Calculated properties

According to HSE06 on r2SCAN geometries, an O atom (bonded to 2 Ga and 1 Zn; 2.74 Å from the defect) at interstitial H (charge -1; as a hydroxyl; nearest metals Ga at 2.3 Å, In at 2.6 Å, Zn at 3.0 Å, Ga at 3.1 Å and In at 3.1 Å) in InGaZnO4 in a low-density amorphous state at 4.75 g/cm³ (remark: such values missed their lab check; a learned potential made the glass; metals trap two of the electrons, and in HSE06 such forms are almost never as stable as charge +1) has a C_Q (e²qQ/h) of ¹⁷O of 5.41 MHz.